## PdNb2S4Se2 (space group C2/m), uniaxial [010] strain of +1%
HSE12s results
calculated band gap: 0.00 eV

## Cr2MoVN4 (space group P3m1), +1.6% biaxial strain in the (0001) plane
LDA results
density of states within about 0.2 eV of the Fermi level: 0.576 states/eV per atom

## BaTiN2 (space group P4/nmm)
PET-OMAD-S (machine-learned potential) results
remark: without LO-TO splitting
highest zone-center phonon: 762 cm-1

## Ti2PdAu (space group Fm-3m)
PET-OMat-S (machine-learned potential) results
remark: without LO-TO splitting
highest zone-center phonon: 193 cm-1

## Cd3ZnSe3Te (space group Cm), under an applied pressure of 1.5 GPa
r2SCAN results
lowest optical phonon at the zone centre (negative if imaginary): 26.33 cm⁻¹

## Ta3Cr (space group Immm)
HSE06 results
volume: 16.5 Å³/atom

## NaLi2P (space group Fm-3m)
PBEsol results
formation energy: -0.56 eV/atom

## SiW (space group P4/nmm)
r2SCAN results
lowest optical phonon at the zone centre (negative if imaginary): 173.6 cm⁻¹
resistivity from phonons at 300 K (in the basal plane): 14.75 μΩ cm
resistivity from phonons at 300 K (along c): 15.67 μΩ cm
electron-phonon coupling constant λ: 0.162
electrons' mean free path at 300 K: 17.89 nm

## OsRu3Se8 (space group R-3)
r2SCAN results
shear modulus (Hill average): 106.6 GPa
Young's modulus (Hill average): 260.2 GPa
highest zone-centre vibration of the computed cell: 273.8 cm⁻¹
energy of mixing from RuSe2 and OsSe2 in the Pa-3 structure: -0.967 meV/atom
Poisson's ratio (Hill average): 0.220
longitudinal speed of sound in a polycrystal: 5.822 km/s

## Ba2LaFeO6 (space group Fm-3m)
r2SCAN results
remark: not the ground state
volume: 14.8 Å³/atom

## LaTa2Ir2 (space group I4/mmm)
PBEsol results
density of states within about 0.2 eV of the Fermi level: 0.643 states/eV per atom
shear modulus (Hill average): 58.38 GPa
Young's modulus (Hill average): 157.0 GPa
elastic constant C11: 264.0 GPa
elastic constant C12: 136.5 GPa
elastic constant C13: 125.9 GPa

## sodium hexachlorotitanate(IV) (Na2TiCl6) (space group P-3m1)
r2SCAN results
formation energy: -1.88 eV/atom

## LiBa2SbO (space group P4/mmm)
MACE-MPA-0 (machine-learned potential) results
formation energy: -1.53 eV/atom

## Sr2Hf3O8 (space group C2/m)
v2-sregTM results
hole mass (harmonic mean over directions): 2.453 m_e

## AgHg2InS4 (space group I-42m), ε = +3% along [001], all other strain components zero
PBEsol results
calculated band gap: 0.00 eV

## Ca2ScTaO6 (space group P4/mmm)
r2SCAN results
remark: doubtful
hole mass (harmonic mean over directions): 0.770 m_e